[r2SCAN meta-GGA] NaAgIn₂Se₄ (R3̄m), temperature: 300: maximum directional lattice thermal conductivity at room temperature from the Boltzmann transport equation with r2SCAN = 1.09 W m⁻¹ K⁻¹, isotropic average of the lattice thermal conductivity tensor at room temperature without isotopic disorder (phonon Boltzmann equation, r2SCAN meta-GGA) = 0.90 W m⁻¹ K⁻¹, τ_4ph⁻¹/τ_tot⁻¹ for heat-carrying modes (r2SCAN-BTE, T = 300 K) = 18.0 %, κ-weighted median phonon MFP (r2SCAN, BTE, 300 K) = 2.0 nm, phononic thermal conductivity κph parallel to the crystallographic a axis at room temperature from the BTE at the r2SCAN level = 1.09 W m⁻¹ K⁻¹, BTE-calculated b-direction phonon thermal conductivity κph at room temperature in r2SCAN = 1.09 W m⁻¹ K⁻¹